Calculations on ordered GeSe₀.₇₅S₀.₂₅ (R3̄m, no. 166) with r2SCAN+rVV10 yield a formation enthalpy of -0.25 eV/atom.
With r²SCAN, we obtain for the CaTb₂S₄(211) surface (I4̄2d, no. 122) a surface energy γ of 0.76 J/m^2.
With r²SCAN, we obtain for a hydrogen interstitial defect in LaPt₄In (F4̄3m, no. 216) an E_b of one added H atom of -0.42 eV, an effective volume of one added hydrogen atom of 4.8 Å^3 and a total magnetic moment of the cell with one extra H atom relative to the pristine cell of 0.00 μB.
Calculations on TlGa₂AlAs₄ (I4̄, no. 82) with the study of doping limits (r2SCAN, against HSE06's band edges) yield an E_pin(p-type) − E_VBM of -0.12 eV and an n-type doping limit below the conduction band minimum of -0.47 eV.